Calculated properties

At the r²SCAN+U level, monoclinic In3NpCl7 in Cm shows a mean In Bader volume of 32.5 Å3, a mean Np Bader volume of 18.6 Å3 and a mean Cl Bader volume of 31.3 Å3.
At the DFT (r2SCAN) level, rhombohedral LaNiCu2Al4 in R-3m shows a mean La Bader volume of 25.1 Å3, a mean Ni Bader volume of 19.5 Å3, a mean Cu Bader volume of 21.3 Å3 and a mean Al Bader volume of 11.7 Å3.
According to r²SCAN+rVV10, hexagonal PbSe in P63/mmc has a mean Pb Bader volume of 26.6 Å3 and a mean Se Bader volume of 31.4 Å3.
According to DFT (r2SCAN), monoclinic La4AuC in C2/c has a mean La Bader volume of 29.8 Å3, a mean Au Bader volume of 38.8 Å3 and a mean C Bader volume of 18.4 Å3.
At the DFT (r2SCAN) level, MnCuAl2 in P4/mmm shows a mean Mn Bader volume of 15.7 Å3, a mean Cu Bader volume of 17.0 Å3 and a mean Al Bader volume of 10.2 Å3.
According to DFT (r2SCAN), tetragonal Sr2IrZn7 in P-4m2 has a mean Sr Bader volume of 18.7 Å3, a mean Ir Bader volume of 25.9 Å3 and a mean Zn Bader volume of 18.7 Å3.
At the r²SCAN+rVV10 level, monoclinic La4IrTe2Se in P2/m shows a mean La Bader volume of 23.5 Å3, a mean Ir Bader volume of 35.8 Å3, a mean Te Bader volume of 42.3 Å3 and a mean Se Bader volume of 33.3 Å3.
At the DFT (r2SCAN) level, orthorhombic Ca2Ir2Cu in Immm shows a mean Ca Bader volume of 13.7 Å3, a mean Ir Bader volume of 27.5 Å3 and a mean Cu Bader volume of 18.0 Å3.
According to DFT (r2SCAN), Y3Pd2Zn in P-3m1 has a mean Y Bader volume of 16.2 Å3, a mean Pd Bader volume of 28.9 Å3 and a mean Zn Bader volume of 24.6 Å3.
According to r²SCAN+rVV10, C9H10N2 in P21 has a mean C Bader volume of 10.7 Å3, a mean H Bader volume of 6.0 Å3 and a mean N Bader volume of 14.7 Å3.
According to r²SCAN+rVV10, AuAsSe in P21/c has a mean Au Bader volume of 23.3 Å3, a mean As Bader volume of 22.2 Å3 and a mean Se Bader volume of 26.0 Å3.
According to r²SCAN+rVV10, monoclinic Y2In3PuTe6 in C2/m has a mean Y Bader volume of 16.8 Å3, a mean In Bader volume of 29.5 Å3, a mean Pu Bader volume of 23.5 Å3 and a mean Te Bader volume of 43.0 Å3.